Calculated properties

CaF (P4/nmm, tetragonal) / r²SCAN+rVV10 / visible transmittance T_vis at a film thickness of 10 nm: 83 %
BaRhAsO₆ (P312, trigonal) / r²SCAN / Ba RMS displacement per axis at 298 K: 0.093 Å / Rh RMS displacement per axis at 298 K: 0.067 Å / As RMS displacement per axis at 298 K: 0.070 Å / O RMS displacement per axis at 298 K: 0.090 Å
Li₇NbO₆ (R3, rhombohedral), substitutional Cl on the O site (ClO), Wyckoff position 9b at (0.05, 0.35, 0.93), most favourable chemical potential limit for the defect / r²SCAN with HSE06 band edges (remark: further charges may be stable; The perfect crystal gains by a distortion that a defect or a carrier set off in another calculation, so it is probably unstable at 0 K, and these numbers are for the undistorted form) / E_form at the VBM (q = +1): -2.18 eV
Ti₂CrIr (P4/mmm, tetragonal) / r²SCAN / electric field gradient V_zz at Ir: 20.0 ×10²¹ V/m² / asymmetry parameter η of the Ir EFG tensor: 0.00 / modulus of the iridium nuclear quadrupole coupling e²Qq/h: 396 MHz / highest pure quadrupole resonance frequency of iridium: 198 MHz